Computed values

[PBE+D3(BJ)] ordered W0.5Mo0.5S1.5Te0.5 [P3m1, #156], Cl_{Te}, 1 out of 4: a-axis length = 3.200 Å, c-axis length = 12.57 Å, average bond length at the dopant site (3 nearest neighbors) = 2.481 Å, volumetric strain based on volume per atom = -1.426 %
[DFT (PBEsol)] K3O4Sb [P2/c, #13], Ba_{K} (site 2 of 3), 1 out of 12: a-axis length = 6.579 Å, lattice constant b = 7.406 Å, c-axis length = 5.794 Å, average bond length at the dopant site (6 nearest neighbors) = 2.672 Å, volumetric strain based on volume per atom = 3.344 %
[DFT (PBE)] CNNbV [R3m, #160], Sb_{V}, dopant: Sb, 25%: a-axis length = 3.107 Å, c-axis length = 15.46 Å, average bond length at the dopant site (6 nearest neighbors) = 2.221 Å, volumetric strain based on volume per atom = 7.018 %
[r2SCAN meta-GGA] Al5Mo [P6_322, #182], Si_{Al} (site 2 of 3), 1 out of 30: a-axis length = 4.861 Å, c-axis length = 8.813 Å, average bond length at the dopant site (12 nearest neighbors) = 2.762 Å, volumetric strain based on volume per atom = -0.482 %
[DFT (PBE)] BeCdP4Si2 [I-4, #82]: a-axis length = 5.396 Å, c-axis length = 10.53 Å
[DFT (PBEsol)] monoclinic HNaO, F_{O}, 12.5% F doping, +0.75% biaxial strain in the (010) plane: a-axis length = 3.432 Å, lattice constant b = 3.362 Å, c-axis length = 5.697 Å, average distance from the dopant site to its nearest neighbor = 1.525 Å, volumetric strain based on volume per atom = 0.000 %
[DFT (PBEsol)] CdZn3O4 [P3m1]: a-axis length = 3.291 Å, c-axis length = 10.87 Å, density = 6.065 g/cc, average distance from each atom to its closest neighbor = 1.984 Å, closest atom–atom distance = 1.942 Å
[DFT (PBEsol)] AlCo2Rh [Pmmm, #47]: a-axis length = 2.622 Å, lattice constant b = 3.559 Å, c-axis length = 5.079 Å